Within DFT (LDA), TaNbMn [Ima2] (remark: doubtful: it includes the strain energy of another functional's geometry) is found to have an energy of formation of 0.0 eV per atom. Mg2PbSiP4 [#82] was studied in DFT (r2SCAN), where its lowest optical phonon at the zone centre (negative if imaginary) equals 90.85 cm⁻¹.